Calculations on a vacant zinc site adjacent to a tin dopant on a gallium site (VZn–SnGa) in InGaZnO4 (space group P2/m) (ordered cations, spin moment of 1 μB in the 0 charge state and 0 μB in the -1 charge state) with HISS (remark: one charge is never the lowest (negative U); such values missed their lab check) yield a ΔE_rel at q = 0, initial geometry q = -1 of 1.19 eV, a Huang–Rhys factor on the q = 0 potential energy surface, starting from the q = -1 structure of 34, a ħω_eff, charge state q = 0, along the 0/-1 configuration coordinate of 30 meV, a ΔE_rel at q = -1, initial geometry q = 0 of 1.32 eV, a Huang–Rhys factor on the q = -1 potential energy surface, starting from the q = 0 structure of 34 and a ħω_eff, charge state q = -1, along the 0/-1 configuration coordinate of 35 meV.

With PBEsol ΔSCF on HSE06 geometries, we obtain for a Zn atom (bonded to 4 O at 1.87 to 2.01 Å; 2.2 Å from the defect's centre; 2.6 Å into the amorphous In3GaZn2O8 from the interface) at an O vacancy (charge +2; 1.1 Å into the amorphous In3GaZn2O8 from the interface) in a stack of amorphous Al2O3 on amorphous In3GaZn2O8 (remark: atoms' shifts narrowly missed their lab check; one small model of the interface; includes a wider rearrangement of the stack) a change in the same atom's Zn 2p binding energy on introducing the defect of 0.47 eV, an initial-state contribution to the Zn 2p core-level shift relative to the same atom without the defect of 0.59 eV and a final-state term of ΔEB(Zn 2p) relative to the same atom in the defect-free model of -0.12 eV.

With optB88-vdW//rev-vdW-DF2, we obtain for the reaction Rh(acac)(cod)* → Rh(cod)* + acac* on Rh(111) precovered with 23.5 B per nm² (1.57 nm² cell, acac: acetylacetonate, cod: 1,5-cyclooctadiene) (remark: the same calculation in rev-vdW-DF2 missed its lab check on clean surfaces' barriers; the layer has a lower arrangement that the search missed; the barrier may be far too high, as the path may not begin at the reactant's lowest pose; the saddle has no imaginary mode on a rigid slab; the surface itself rearranges; the search may have missed a lower arrangement of the layer; DFT didn't follow the whole path; the saddle is mainly another motion than the bond's breaking; it binds differently on the clean surface; the clean surface's value is doubtful) a change in transition-state energy from the clean surface, with both energies relative to the gas of 0.12 eV.

Calculations on a carbon dopant on an oxygen site (CO) in corundum (Al2O3) (spin-polarized, total moment 1 μB at charge state +3 and 0 μB at charge state +2) with DD-r2SCAN (remark: it has rearranged away from the named sites; such values missed their lab check) yield a ΔE_rel at q = +3, initial geometry q = +2 of 1.85 eV, a Huang–Rhys factor on the q = +3 potential energy surface, starting from the q = +2 structure of 24, a ħω_eff, charge state q = +3, along the +3/+2 configuration coordinate of 71 meV, a ΔE_rel at q = +2, initial geometry q = +3 of 1.84 eV, a Huang–Rhys factor on the q = +2 potential energy surface, starting from the q = +3 structure of 25 and a ħω_eff, charge state q = +2, along the +3/+2 configuration coordinate of 69 meV.

Calculations on cleavage through a sheet of Al on Si sites in the (111) plane of CoSi2 (space group Fm-3m) (fluorite-type structure, 2.05 Al per nm² or 1 per 4 primitive cells of the plane, neutral cell, cut between atomic planes 1.53 Å apart, with Si outermost on both sides) with RPBE on rescaled r2SCAN geometries (remark: not checked against measurements) yield a relaxed ΔW_sep per Al atom (bulk-to-surface E_seg, negative if embrittling) of 0.19 eV, a relative change in relaxed work of separation with respect to the pure crystal of 2.3 % and a relaxed cleavage energy (sum over both faces) of 2.69 J/m².

Calculations on Cl-precovered Ru(0001) (5.9 Cl per nm²) with adsorbed CH3CH(CH3)OH (surface cell area 1.02 nm²) with rev-vdW-DF2 yield a q_ads (Bader) of 0.07 e, an adsorption-induced work function change of -0.68 eV and a largest harmonic frequency of the adsorbed species of 3539 cm⁻¹.

Calculations on Si-on-Al substitutional defect near the amorphous Al2O3/amorphous InGa3Zn2O8 heterointerface (0.3 Å into the amorphous Al2O3 from interface 2, at a site bonded to 4 O, Fermi level at the VBM of amorphous InGa3Zn2O8, against Si and fcc Al) with HISS (remark: one site in one model; a hybrid's energy for a metal is a doubtful reference; not checked against measurements) yield a ΔEf, charge state +1 of -3.04 eV.

Calculations on a lithium dopant on a carbon site (LiC) in 4H-SiC (space group P6_3mc) (4H, Li_C(k), q = +1, Li atom relaxed off-site, akin to an Li_i–vacancy complex) with HSE06 (remark: from a small supercell, whose images affect the defect strongly) yield an interatomic distance between Li and the closest of the carbon atoms neighboring it or its unrelaxed position of 1.89 angstrom, a Li–C stretching force constant for the nearest C among the neighbors of Li and of its initial site of 5.7 eV/Å², an interatomic distance from Li to each of its 2nd to 3rd nearest C among the neighbours of Li and of its original site of 1.93 angstrom, a k_stretch(Li–C) for the 2nd–3rd nearest C neighbouring Li or its starting site of 4.7 eV/Å², an interatomic distance from Li to each of its 2 nearest Si among the neighbours of Li and of its original site of 2.21 angstrom and a longitudinal force constant between Li and each of the 2 nearest Si atoms neighboring it or its starting site of 6.0 eV/Å².